Simulation summary

Mo₅B₄C in P4̄m2 by r2SCAN meta-GGA → density 8.56 g/cm³, energy above competing phases 40 meV/atom, cohesive energy 6.46 eV/atom, states at Fermi level 0.39 per eV per atom
CsZnSb₂ in P2₁/c by HSE06 hybrid DFT → calculated least direct gap 1.22 eV
NaAlO₂ in Fd3̄m, gap: own, wavelength: 800, thickness: 500 by r2SCAN with independent particles and r2SCAN's gap, at long wavelengths → long-wave refractive index by independent particles 1.57, long-wave birefringence by independent particles 0.000; vs expt.: NaAlO2 (Pna21): refractive index = 1.566 (at 589 nm)
LiPd₂Sn in Fm3̄m by r2SCAN meta-GGA → density 9.02 g/cm³, energy above competing phases -51 meV/atom, cohesive energy 3.90 eV/atom, states at Fermi level 0.37 per eV per atom
α-NaVO3 in C2/c by r2SCAN meta-GGA → highest vibration at Γ, without the longitudinal shift 993 cm⁻¹, strongest Raman line between 700 and 1400 cm⁻¹ 993 cm⁻¹, scattering efficiency of the strongest Raman line between 700 and 1400 cm⁻¹ 238.5 10⁻⁹ per cm and steradian, scattering efficiency of all the Raman lines between 700 and 1400 cm⁻¹, longitudinal ones aside 298.8 10⁻⁹ per cm and steradian, share of the strongest Raman line between 700 and 1400 cm⁻¹ in the spectrum's area 32 %
Tl₄As₂O₇ in P3̄m1 by r2SCAN meta-GGA → hole mass in the heaviest direction 2.90 mₑ, holes' distance to the next band at their edge 0.75 eV, electrons' least distance to the next band, among the states near their edge 1.43 eV, holes' least distance to the next band, among the states near their edge 0.21 eV, distance from the electrons' edge to the other spin's 0.00 eV, distance from the holes' edge to the other spin's 0.00 eV
LiYRh₄ in F4̄3m by linear response in r2SCAN → electron-phonon coupling λ in r2SCAN 1.77
Cs2TaO3F in I4mm by r2SCAN+rVV10 → formation energy -2.90 eV/atom
NaSi₂P₃ in Cmc2₁ by HSE06, on the structure from r2SCAN+rVV10 → electronic permittivity in HSE06 8.34
KICl2 in Pnma by r2SCAN+rVV10 → density 3.25 g/cm³, energy above competing phases 9 meV/atom, cohesive energy 2.55 eV/atom
KEuS₂ in R3̄m by r2SCAN meta-GGA → formation energy -1.85 eV/atom
YBiO2Br2 in Pmma by r2SCAN+rVV10 → Fröhlich coupling α of the electrons 2.51, binding of the electrons' large polaron 88.8 meV, Fröhlich coupling α of the holes 3.29, binding of the holes' large polaron 117.7 meV, static permittivity behind the polarons 20.2, mean energy of the longitudinal polar phonons 35 meV